| compound | case | theory | minimum Hf–Nb distance [Å] | energy required to deform the sheet [eV] |
|---|---|---|---|---|
| one Hf atom on free-standing single-layer 1H-MoS₂ with a lone substitutional Nb on one Mo position | transition-state structure for through-plane migration across the sheet | r2SCAN+rVV10 | 2.86 | 7.86 |